the reaction Ru(cymene)(chd)* + O* → Ru(chd)* + cyclo[C(CH(CH3)2)CHCHC(CH3)(O)CHCH]* on Ru(10-15) precovered with 5.9 O per nm², 1.69 nm² cell, chd: 1,3-cyclohexadiene, cymene: p-cymene / harmonic transition-state theory on optB88-vdW//rev-vdW-DF2 (remark: the same calculation in rev-vdW-DF2 missed its lab check on clean surfaces' barriers; the layer rearranges into a higher form than its reference, and a lower one may exist; an adsorbate's ring lies on the surface, and has nearly left its metal; an adsorbed state may be short-lived; it may split as it lands; the search may have missed a lower arrangement of the layer; an earlier saddle may be higher; may be too fast, as any rise to the separated fragments isn't counted) / log10 of the forward rate constant in s⁻¹ at 200 °C, per site at unit coverages: -8.0 / log10 of the forward rate constant in s⁻¹ at 300 °C, per site at unit coverages: -4.4 / log10 of the forward rate constant in s⁻¹ at 400 °C, per site at unit coverages: -1.8
reaction Ir(MeCp)(cod)* + O* → Ir(cod)* + cyclo[C(CH3)(O)CHCHCHCH]* on Ir(111) precovered with 5.0 O per nm², 1.61 nm² cell, cod: 1,5-cyclooctadiene / harmonic transition-state theory on rev-vdW-DF2 (remark: this method missed its lab check on clean surfaces' barriers; the barrier may be too high, as the path starts above the reactants' lowest state; the path may rise further; only an estimate, as no saddle converged; may be too fast, as any rise to the separated fragments isn't counted) / log10 of the forward rate constant in s⁻¹ at 200 °C, per site at unit coverages: -11.9 / log10 of the forward rate constant in s⁻¹ at 300 °C, per site at unit coverages: -7.5 / log10 of the forward rate constant in s⁻¹ at 400 °C, per site at unit coverages: -4.5
reaction Rh(CH2CHCHCH2)(Cp)* → Rh(CH2CHCHCH)(Cp)* + H* on Rh(111) precovered with 10.2 O per nm², supercell area of 1.57 nm² / harmonic transition-state theory on RPBE//rev-vdW-DF2 (remark: an adsorbate's ring lies on the surface, and has nearly left its metal; may be too fast, as any rise to the separated fragments isn't counted; the reactant is unbound in this method, so this means little) / log10(kf/s⁻¹) at 200 °C: 13.0 / log10(kf/s⁻¹) at 300 °C: 13.1 / log10(kf/s⁻¹) at 400 °C: 13.1